Calculated properties

Task: estimate the r2SCAN with HSE06 band edges result for interstitial S in monoclinic Ga2S3 (Cc).
Answer: unpaired electrons (charge +2) 0.00, unpaired electrons (charge +1) 1, unpaired electrons (charge 0) 0.00 and unpaired electrons (charge -2) 0.00

Q: What does r2SCAN+rVV10 give for the (010) BiGeS5Sr2 surface (Cmc2_1) (outermost layer S, subsurface Bi)?
A: The tensile surface stress averaged over directions is 0.8 N/m.

Task: estimate the r2SCAN with HSE06 band edges result for indium at the cadmium position in Ag4CdS7Si2 (Cc).
Answer: unpaired electrons (charge +1) 0.00, unpaired electrons (charge 0) 1 and unpaired electrons (charge -1) 0.00

Task: estimate the r2SCAN with HSE06 band edges result for a hydrogen self-interstitial in MgMoO4·H2O (P-1).
Answer: emission width at 300 K (hole capture at charge 0) 0.86 eV

Q: What does r2SCAN+U give for the (01-12) ilmenite NiO3Ti surface (outermost layer O, subsurface O and NiTi)?
A: The surface energy is 1.4 J/m2.

Q: What does r2SCAN+rVV10 with HSE06 band edges give for aluminum at the magnesium position in ordered Mg0.5Cd0.5Se (P3m1) (in the growth regime where the defect forms most readily)?
A: The formation energy with Fermi level at valence band top (charge +1) is -1.47 eV and the formation energy with Fermi level at valence band top (charge 0) is 0.85 eV.

Task: estimate the r2SCAN+rVV10 result for a neutral missing barium atom in Ba3BiP (Pnma) (under barium-rich conditions, 8d position at fractional coordinates 0.19, 0.06, 0.69).
Answer: unrelaxed formation energy 4.83 eV

Q: What does r2SCAN+rVV10 with HSE06 band edges give for a missing magnesium atom in CuInMgTe3 (Cm) (in the growth regime where the defect forms most readily) (remark: further charges may be stable)?
A: The formation energy with Fermi level at valence band top (charge -2) is 2.01 eV.

Task: estimate the r2SCAN result for a neutral missing cadmium atom in CdS3Zn2 (Cc) (at the Cd-rich extreme).
Answer: formation energy 4.2 eV

Task: estimate the r2SCAN+rVV10 result for a statistically disordered mixed crystal of Sn0.619Cr0.381Se2 (P-3m1).
Answer: volume 24 Å³/atom

Task: estimate the r2SCAN result for the (210) ordered Mg0.75Hg0.25S surface (P-43m) (outermost layer a half-occupied layer of Mg, subsurface S).
Answer: filled surface states above valence top 0.45 eV and tensile surface stress averaged over directions 0.4 N/m

Task: estimate the r2SCAN result for the (110) As2GeMg surface (I-42d) (outermost layer As, subsurface MgGe, from the bulk band edges).
Answer: ionization potential 5.2 eV

Task: estimate the r2SCAN+rVV10 with HSE06 band edges result for interstitial hydrogen in In2Mg2Se5 (P-3m1) (in the growth regime where the defect forms most readily).
Answer: formation energy with Fermi level at valence band top (charge +1) 0.31 eV and formation energy with Fermi level at valence band top (charge -1) 2.83 eV

Q: What does r2SCAN give for the (100) Li23Sr6 surface (Fm-3m) (outermost layer a half-occupied layer of Li, subsurface Li3Sr4)?
A: The work function is 2.9 eV.

Q: What does HSE06 give for gallium at the tin position in alpha-OSn (P4/nmm) (remark: shallow levels aren't counted)?
A: The highest stable charge is 1 e and the lowest stable charge is -1 e.

Task: estimate the r2SCAN+rVV10 with HSE06 band edges result for Cr on Zn's site in CdZnSe2 (P3m1) (in the growth that favours it most).
Answer: formation energy with Fermi level in mid gap 0.72 eV